Simulation summary

transition-state theory on r²SCAN+rVV10 gives the reaction Al(iBu)3 → Al(iBu)2* + iBu* (Al(iBu)3 = triisobutylaluminium) at a full inhibitor layer of (dimethylamino)trimethylsilane (bound by SiMe3(NMe2) → SiC5H14N* + ½ H2; 2.0 per nm²) on bare W(110) surface (lateral cell area 1.48 nm², under 10 Pa of gas) (remark: not checked against measurements; from a constrained structure, not a true saddle; the inhibitors move aside, over an unknown barrier; with estimated vibrations) a log10 A (s⁻¹), reaction from the adsorbed state, 250 °C of 11.8 and a log10 of the surface reaction rate constant relative to the adsorbed state, k in s⁻¹, T = 250 °C of -0.9.

r²SCAN+rVV10 predicts that the reaction Ru(EtCp)2 → C14H17Ru* + H* (by C-H scission; Ru(EtCp)2 = bis(ethylcyclopentadienyl)ruthenium) at a full inhibitor layer of butyltrihydroxysilane (bound by Si(nBu)(OH)3 → SiC4H11O3* + ½ H2; 5.4 per nm²), less one molecule per cell, on bare Cu(111) surface (cell footprint 1.48 nm²) (remark: an unconfirmed saddle; the inhibitors move aside, over an unknown barrier; the reference layer relaxed to a lower form) has a Bader net atomic charge of the reacting Cu at the saddle point of 0.20 e, a Bader net atomic charge of the reacting C at the saddle point of -0.19 e and a Bader net atomic charge of the reacting H at the saddle point of -0.17 e.

transition-state theory on rev-vdW-DF2//r²SCAN+rVV10 gives (1,3-cyclohexadiene)(p-cymene)ruthenium adsorbed on TiN(111) terminated by a full O overlayer where the next N plane would sit, with one H per three O (cell footprint 0.93 nm²) (remark: not checked against measurements; crowded by its periodic images) an Arrhenius E_des for intact molecular desorption at 250 °C of 1.06 eV, a log10 of the rate constant for non-dissociative desorption in s⁻¹ at 150 °C of 5.7, a log10 of the rate constant for non-dissociative desorption in s⁻¹ at 250 °C of 8.1, a log10 of the rate constant for non-dissociative desorption in s⁻¹ at 350 °C of 9.8 and a log10 of the rate constant for non-dissociative desorption in s⁻¹ at 450 °C of 10.9.

rev-vdW-DF2//r²SCAN+rVV10 predicts that the reaction MoCl5 → MoCl4* + Cl* on bare Ru(10-10) surface (cell footprint 0.92 nm²) (remark: r2SCAN+rVV10 missed its lab check on barriers; its electronic state is in doubt; r2SCAN+rVV10's magnetism here may be an artefact) has a ΔE‡ (from the adsorbed state) of 0.23 eV and a transition-state energy referenced to the reactants at infinite separation of -6.74 eV.

transition-state theory on rev-vdW-DF2//r²SCAN+rVV10 predicts that the reaction O-H* + Hf(NO3)4 → O-Hf(NO3)3* + HNO3 at a full inhibitor layer of aniline (bound by aniline + OH* → C6H6N* + H2O; 4.2 per nm²), less one molecule per cell, on amorphous HfO2 with 6.7 OH/nm² (lateral cell area 1.19 nm², under 10 Pa of gas) (remark: not checked against measurements; from a constrained structure, not a true saddle; one patch of a glass that a learned potential made; with estimated vibrations) has a log10 of the net turnover frequency in s⁻¹ at 150 °C, neglecting competing reactions of -4.2, a log10 of the net turnover frequency in s⁻¹ at 250 °C, neglecting competing reactions of -4.2 and a log10 of the net turnover frequency in s⁻¹ at 350 °C, neglecting competing reactions of -4.1.

transition-state theory on r²SCAN+rVV10 predicts that HfCl4 adsorbed on a full inhibitor layer of (dimethylamino)trimethylsilane (bound by SiMe3(NMe2) → SiC3H9* + C2H6N*; 0.7 per nm²) on dried amorphous SiO2, with strained, exposed Si and 1.4 free OH per nm² (1.45 nm² cell, gas at 10 Pa) (remark: not checked against measurements; one patch of a glass that a learned potential made; the slab has a lower form; with estimated vibrations) has a base-10 logarithm of the equilibrium fractional coverage of the intact adsorbate at 250 °C, without reactions of -5.3.

transition-state theory on r²SCAN+rVV10 gives the reaction MoCl5 → MoCl4* + Cl* at a full inhibitor layer of (dimethylamino)trimethylsilane (bound by SiMe3(NMe2) → SiC3H9* + C2H6N*; 1.1 per nm²), less one molecule per cell, on 0.50 ML O/Mo(110) in the (2×1) phase (3-fold hollow sites) (lateral cell area 1.82 nm², under 10 Pa of gas) (remark: not checked against measurements; an upper limit; with estimated vibrations) a log10 of the fraction of impinging molecules that react at 400 °C of 0.0.

rev-vdW-DF2//r²SCAN+rVV10 gives the reaction MoOCl4 → MoOCl3* + Cl* on pristine cubic TaN(100), distorted (cell footprint 1.54 nm²) (remark: not checked against measurements; a structure isn't fully relaxed; its electronic state is in doubt; other bonds change too; the ideal slab's distortion is peculiar to this cell) a ΔE_r for forming the adsorbed products from the non-interacting reactants, with the surface annealed of -7.23 eV.

rev-vdW-DF2//r²SCAN+rVV10 predicts that the reaction Ru(EtCp)2 → C14H17Ru* + H* (by C-H scission, with the H going to the surface's N; Ru(EtCp)2 = bis(ethylcyclopentadienyl)ruthenium) on clean β-Mo2N-type tetragonal W2N(001) (cell footprint 1.46 nm²) (remark: not checked against measurements; its electronic state is in doubt; the slab has a lower form) has a ΔE, separated reactants → adsorbed products of -2.50 eV.